First-principles data

crystal & space group & theory & result & observed \\
\hline
wurtzite-derived magnesium germanium nitride & - & r2SCAN+rVV10 & density 4.44 g/cm³; energy above competing phases -261 meV/atom; cohesive energy 4.65 eV/atom & density = 4.41 g/cm³ (X-ray density, X-ray powder diffraction) \\
ThTe5 & Cmcm & rev-vdW-DF2 & density 6.36 g/cm³; energy above competing phases 72 meV/atom; states at Fermi level 0.04 per eV per atom & - \\
Ca3Ni7B2 & R-3m & r2SCAN meta-GGA & density 5.79 g/cm³; energy above competing phases -30 meV/atom; cohesive energy 4.58 eV/atom; states at Fermi level 0.21 per eV per atom & - \\
hexagonal Ti$_3$V$_2$Si$_3$ & No. 193 & r2SCAN meta-GGA & density 4.79 g/cm³; energy above competing phases -33 meV/atom; states at Fermi level 0.44 per eV per atom & - \\
rhombohedral Mg$_3$Rh$_3$Bi & No. 166 & r2SCAN meta-GGA & density 7.92 g/cm³; energy above competing phases 41 meV/atom; cohesive energy 3.81 eV/atom; states at Fermi level 0.49 per eV per atom & - \\
rhombohedral HfNbC$_2$ & No. 166 & r2SCAN meta-GGA & density 10.38 g/cm³; energy above competing phases -6 meV/atom; cohesive energy 7.89 eV/atom; states at Fermi level 0.31 per eV per atom & - \\
rhombohedral SmYS$_2$ & No. 166 & r2SCAN meta-GGA & density 5.76 g/cm³; states at Fermi level 0.431 per eV per atom & - \\
orthorhombic LiAg$_2$F$_4$ & No. 70 & r2SCAN meta-GGA & density 5.29 g/cm³; energy above competing phases 43 meV/atom; cohesive energy 3.30 eV/atom; states at Fermi level 0.24 per eV per atom & - \\
hR24-tungsten triboride & - & r2SCAN meta-GGA & density 9.82 g/cm³; energy above competing phases -23 meV/atom; cohesive energy 6.95 eV/atom; states at Fermi level 0.09 per eV per atom & - \\
rock-salt YTe & Fm-3m & r2SCAN meta-GGA & density 6.14 g/cm³; energy above competing phases 36 meV/atom; states at Fermi level 0.56 per eV per atom & - \\
monoclinic Sc$_8$As$_4$Se$_3$ & No. 12 & r2SCAN meta-GGA & density 4.65 g/cm³; energy above competing phases 52 meV/atom; cohesive energy 5.00 eV/atom; states at Fermi level 0.48 per eV per atom & - \\
cubic manganese gallium nitride (Mn$_3$GaN) & No. 221 & r2SCAN meta-GGA & density 6.52 g/cm³; energy above competing phases -13 meV/atom; cohesive energy 3.87 eV/atom; states at Fermi level 0.53 per eV per atom & - \\
orthorhombic YVO$_3$ & No. 62 & HSE06 hybrid DFT & density 5.57 g/cm³; energy above competing phases -30 meV/atom & - \\
wolframite-type magnesium tungsten oxide & No. 13 & r2SCAN meta-GGA & density 6.89 g/cm³; energy above competing phases -99 meV/atom; cohesive energy 6.16 eV/atom & density = 6.89 g/cm³ \\
tetragonal Ti$_4$O$_5$ & No. 87 & r2SCAN+U & density 4.74 g/cm³; energy above competing phases 10 meV/atom & - \\
Sr4Fe3O10 & I4/mmm & r2SCAN+U & density 5.45 g/cm³; energy above competing phases -2 meV/atom; states at Fermi level 0.10 per eV per atom & - \\